Calculated properties

- epsilon-tellurium(IV) iodide, +2.4% biaxial strain in the (001) plane: HSE06+D3 (remark: doubtful: the step to a band edge, which was taken from another method's bands, may not hold here) calculated smallest direct gap 2.629 eV
- delafossite silver gallate [R-3m, rhombohedral], -0.8% uniaxial strain along [0001]: LDA calculated smallest direct gap 2.152 eV; vs experiment: unstrained AgGaO2 (β, cristobalite structure, Pna21): band gap = 2.18 eV
- Bi2Se2S [R3m, rhombohedral]: LDA calculated smallest direct gap 0.253 eV
- C6H16Al2Cl4N2 [P-1, triclinic], -0.5% uniaxial strain along [010]: HSE06+D3 calculated smallest direct gap 7.240 eV
- Ba5Bi2OSe [P4/mmm, tetragonal]: r2SCAN+D4 calculated smallest direct gap 0.788 eV
- Al6N2P3As [Cm, monoclinic]: HSE12s calculated smallest direct gap 1.195 eV
- BaAu2P4 [Fddd, orthorhombic]: HSE06 calculated smallest direct gap 1.173 eV
- Ba2HfZrF12 [C222, orthorhombic], +1.5% biaxial strain in the (100) plane, other dimensions held: M08-SO calculated smallest direct gap 12.22 eV